ordered AlSb₀.₂₅As₀.₇₅ in P4̄3m, #215 | r²SCAN | heat of formation -0.51 eV atom⁻¹
PbTi2HfO6 in R32 | r²SCAN (remark: doubtful: it includes the strain energy of another functional's geometry) | heat of formation -2.78 eV atom⁻¹
CuZnO₂ in R3m, #160 | GGA-PBEsol | heat of formation -0.94 eV atom⁻¹
ordered In₀.₅Al₀.₅Tl₂Sb₃ in Cm, #8 | GGA-PBE | heat of formation 0.05 eV atom⁻¹
calcium titanate in Cmcm, #63 | SevenNet-l3i5 (machine-learned potential) | heat of formation -3.13 eV atom⁻¹; vs observed: CaTiO3 (perovskite, Pnma): formation enthalpy = -1661 kJ/mol, or -3.4423 eV/atom (298.15 K)
VCo₃GeSi₃ in R3, #146 | GGA-PBEsol | heat of formation -0.45 eV atom⁻¹
NaMg4LaAs4 in P2/m | r²SCAN (remark: doubtful: it includes the strain energy of another functional's geometry) | heat of formation -1.04 eV atom⁻¹
KH₂PO₃Te in Cm, #8 | SevenNet-l3i5+D3(BJ) (machine-learned potential) | heat of formation -1.39 eV atom⁻¹